{"formula": "single Co adatom on Ru(0001) with Pb in a quarter of its top layer", "xc": "PBEsol", "remark": "a lower site may have been missed; the adatom is metastable, as it's lower once it enters or rearranges the surface; the added element's arrangement is assumed", "d(ad–Ru), shortest, most stable site [Å]": 2.32, "adatom z coordinate at its ground-state site, with the clean surface's topmost atom at z = 0 [Å]": 0.71, "Bader charge at the lowest-energy site [e]": 0.02, "adatom spin moment magnitude (Hirshfeld) at the preferred adsorption site [μ_B]": 1.54}